Computed values

When t-ZrO$_2$ (P42/nmc) (clamped to the polar phase's (101) plane at +1% biaxial strain, in its own lowest orientation) is calculated with r²SCAN+rVV10, the Q$_{Bader}$(Zr), mean is 2.70 e and the Q$_{Bader}$(O), mean is -1.35 e.